DFT results

When Y<sub>2</sub>SiO<sub>5</sub> (001) with a Ni (001) overlayer is calculated with r2SCAN+rVV10 (remark: this method failed a lab check: a work of adhesion's change between two substrates), the W<sub>sep</sub> is 1.37 J/m2, the adhesion energy W<sub>ad</sub> (capped at twice the metal's surface energy) is 1.37 J/m2 and the θ<sub>c</sub> is 122 °.
We ran r2SCAN+rVV10 on Fm-3m LiCl(100) on P42/mnm MnF2(100), fit 2 and found that its W<sub>sep</sub> is 0.395 J/m2, its shortest film–substrate distance is 1.76 angstrom and its interface dipole potential step ΔV is -0.642 eV.
We ran r2SCAN+rVV10 on anti-ThCr2Si2-type La<sub>2</sub>BiO<sub>2</sub> (103) grown on cubic GaAs (110) (remark: this method failed a lab check: work of separation) and found that its W<sub>sep</sub> is 0.739 J/m2.
We ran r2SCAN+rVV10 on rutile RuO<sub>2</sub> (100) grown on hexagonal HfB<sub>2</sub> (10-11) and found that its W<sub>sep</sub> is 4.07 J/m2, its shortest film–substrate distance is 1.43 angstrom and its Φ(RuO<sub>2</sub>) − Φ(HfB<sub>2</sub>) is 1.37 eV.
When orthorhombic Ba<sub>5</sub>Sb<sub>4</sub> (100) grown on PbFCl-type BaHBr (001), fit 2 is calculated with r2SCAN+rVV10, the W<sub>sep</sub> is 0.447 J/m2, the shortest film–substrate distance is 3.40 angstrom and the interface dipole potential step ΔV is 0.412 eV.
We ran r2SCAN+rVV10 on W-terminated WC (0001) with a Ru (0001) overlayer and found that its W<sub>sep</sub> is 5.85 J/m2, its adhesion energy W<sub>ad</sub> (capped at twice the metal's surface energy) is 5.85 J/m2, its θ<sub>c</sub> is 36.4 ° and its metal–substrate distance is 2.26 angstrom.
We ran r2SCAN+rVV10 on rhombohedral RbLaS₂(101̄1)/tetragonal Bi₂O₂Se(103) and found that its W<sub>sep</sub> is 0.876 J/m2, its shortest film–substrate distance is 2.34 angstrom and its interface dipole potential step ΔV is -1.11 eV.
We ran r2SCAN+rVV10 on tetragonal MgF<sub>2</sub> (110) grown on tetragonal HgCdTe<sub>2</sub> (100) [zincblende (110)], fit 2 and found that its W<sub>sep</sub> is 0.534 J/m2, its shortest film–substrate distance is 2.39 angstrom and its interface dipole potential step ΔV is 0.517 eV.
We ran r2SCAN+rVV10 on hexagonal GaN (11-20) grown on orthorhombic AlInN<sub>2</sub> (100) [wurtzite (11-20)], fit 3 and found that its W<sub>sep</sub> is 4.11 J/m2, its shortest film–substrate distance is 1.92 angstrom and its interface dipole potential step ΔV is -0.0393 eV.
When Pnma Cr3C2(001) on P-3m1 MgO2H2(0001) is calculated with r2SCAN+rVV10 (remark: this method failed a lab check: work of separation), the W<sub>sep</sub> is 0.512 J/m2.
We ran r2SCAN+rVV10 on monoclinic Ba<sub>3</sub>P<sub>14</sub> (011) grown on tetragonal Bi<sub>2</sub>O<sub>2</sub>Se (112) and found that its W<sub>sep</sub> is 0.438 J/m2, its shortest film–substrate distance is 2.64 angstrom and its interface dipole potential step ΔV is 0.0863 eV.
When Fm-3m LiCl(100) on Fm-3m Rb2PbCl6(100) is calculated with r2SCAN+rVV10, the W<sub>sep</sub> is 0.158 J/m2, the shortest film–substrate distance is 2.52 angstrom and the interface dipole potential step ΔV is 0.431 eV.
We ran r2SCAN+rVV10 on tetragonal LaOF (101) grown on hexagonal MoS<sub>2</sub> (0001) and found that its W<sub>sep</sub> is 0.363 J/m2, its shortest film–substrate distance is 2.93 angstrom and its interface dipole potential step ΔV is -0.183 eV.
When F-43m AlSb(110) on I-42d CuInTe2(110) is calculated with r2SCAN+rVV10, the W<sub>sep</sub> is 1.20 J/m2, the shortest film–substrate distance is 2.53 angstrom and the interface dipole potential step ΔV is 0.0406 eV.
We ran r2SCAN+rVV10 on rhombohedral Sb<sub>2</sub>Te<sub>3</sub> (0001) grown on marcasite-type OsSb<sub>2</sub> (010) and found that its W<sub>sep</sub> is 0.397 J/m2, its shortest film–substrate distance is 2.72 angstrom and its interface dipole potential step ΔV is -0.0860 eV.
When cubic NaF (100) grown on monoclinic MgV<sub>2</sub>O<sub>6</sub> (001) is calculated with r2SCAN+rVV10, the W<sub>sep</sub> is 0.586 J/m2, the shortest film–substrate distance is 2.08 angstrom and the interface dipole potential step ΔV is -1.71 eV.
We ran r2SCAN+rVV10 on BL Mn<sub>2</sub>Ga<sub>2</sub>S<sub>5</sub> (remark: this method failed a lab check: work of separation) and found that its work of separation W<sub>sep</sub> is 0.267 J/m2.
We ran r2SCAN+rVV10 on rhombohedral NaInSe<sub>2</sub> (10-14) grown on rhombohedral NaHoS<sub>2</sub> (10-14) and found that its W<sub>sep</sub> is 0.948 J/m2, its shortest film–substrate distance is 2.74 angstrom and its interface dipole potential step ΔV is 0.536 eV.
We ran r2SCAN+rVV10 on cubic RbCl (100) grown on orthorhombic InBr (010), fit 2 and found that its W<sub>sep</sub> is 0.191 J/m2, its shortest film–substrate distance is 3.48 angstrom and its interface dipole potential step ΔV is -0.314 eV.
We ran r2SCAN+rVV10 on Fm-3m NbC(100) on Fm-3m LaSb(100) and found that its W<sub>sep</sub> is 1.12 J/m2, its shortest film–substrate distance is 2.76 angstrom and its Φ(NbC) − Φ(LaSb) is -0.115 eV.
When Pm-3m KTaO3(100) on P4mm BaTiO3(100) is calculated with r2SCAN+rVV10, the W<sub>sep</sub> is 1.18 J/m2, the shortest film–substrate distance is 2.00 angstrom and the interface dipole potential step ΔV is -2.67 eV.
When face-centered cubic Ag (111) grown on cubic SrN<sub>2</sub>O<sub>6</sub> (111) is calculated with r2SCAN+rVV10 (remark: this method failed a lab check: work of separation), the W<sub>sep</sub> is 0.330 J/m2.
When rhombohedral Al<sub>2</sub>O<sub>3</sub> (01-12) grown on cubic CdTe (110) is calculated with r2SCAN+rVV10, the W<sub>sep</sub> is 0.551 J/m2, the shortest film–substrate distance is 2.35 angstrom and the interface dipole potential step ΔV is -0.342 eV.
When monoclinic V<sub>2</sub>O<sub>5</sub> (001) grown on rhombohedral ScCl<sub>3</sub> (0001) is calculated with r2SCAN+rVV10, the W<sub>sep</sub> is 0.148 J/m2, the shortest film–substrate distance is 3.12 angstrom and the interface dipole potential step ΔV is 0.0109 eV.
When P63/mmc PtSb(10-10) on Fm-3m Li2Se(111) is calculated with r2SCAN+rVV10 (remark: this method failed a lab check: work of separation), the W<sub>sep</sub> is 0.345 J/m2.
We ran r2SCAN+rVV10 on P6/mmm YSi2(10-11) on 4H SiC(11-20) (remark: this method failed a lab check: work of separation) and found that its W<sub>sep</sub> is 2.09 J/m2.
When cubic BaTe (100) grown on cubic InP (110) is calculated with r2SCAN+rVV10, the W<sub>sep</sub> is 0.374 J/m2, the shortest film–substrate distance is 3.04 angstrom and the interface dipole potential step ΔV is -1.08 eV.
When zircon-type HfSiO<sub>4</sub> (100) grown on rhombohedral Al<sub>4</sub>C<sub>3</sub> (0001) is calculated with r2SCAN+rVV10, the W<sub>sep</sub> is 0.910 J/m2, the shortest film–substrate distance is 1.90 angstrom and the interface dipole potential step ΔV is -0.348 eV.
We ran r2SCAN+rVV10 on hexagonal InGaO<sub>3</sub> (11-20) grown on tetragonal LaOBr (001) and found that its W<sub>sep</sub> is 0.467 J/m2, its shortest film–substrate distance is 2.76 angstrom and its interface dipole potential step ΔV is 0.624 eV.
When α-W (110) grown on TiSi<sub>2</sub> (001) [Fddd], fit 2 is calculated with r2SCAN+rVV10, the W<sub>sep</sub> is 4.84 J/m2, the shortest film–substrate distance is 2.45 angstrom and the Φ(W) − Φ(TiSi<sub>2</sub>) is 1.33 eV.
When R-3c Ni3C(01-12) on P42/mnm SnO2(100) is calculated with r2SCAN+rVV10 (remark: this method failed a lab check: work of separation), the W<sub>sep</sub> is 2.16 J/m2.
When rhombohedral Ba<sub>3</sub>As<sub>2</sub>O<sub>8</sub> (01-12) grown on cubic GaAs (110) is calculated with r2SCAN+rVV10, the W<sub>sep</sub> is 0.835 J/m2, the shortest film–substrate distance is 2.04 angstrom and the interface dipole potential step ΔV is -2.15 eV.